| Formula | Space group | Case | Functional | Result |
|---|---|---|---|---|
| alpha-alumina | No. 167 | aluminum-site rhodium, charge -2, spin 1, about C3 symmetry, nucleus: Al with 6 O at 1.91 to 1.93 Å, 2.66 Å from the atom with the most spin | DD-PBE0 on HSE06 geometries | ²⁷Al nuclear quadrupole coupling constant (NQCC) 1.70 MHz; net spin within the atom's Voronoi cell -0.004 electrons |
| wurtzite AlN | P63mc | Ga on Al's site next to a vacancy of Al, charge 0, spin 3/2, about Cs symmetry, nucleus: Al with 4 N at 1.87 to 1.89 Å, 1.88 Å from the atom with the most spin, mean of 2 alike | HSE06 | ²⁷Al nuclear quadrupole coupling constant (NQCC) 3.00 MHz; quadrupolar asymmetry parameter ηQ 0.88; net spin within the atom's Voronoi cell 0.003 electrons; net s-electron spin within the atom's projector augmented-wave sphere -0.002 electrons; local p-channel spin population (PAW-sphere projection) -0.003 electrons; d-projected spin magnetization within the atom's PAW sphere 0.004 electrons |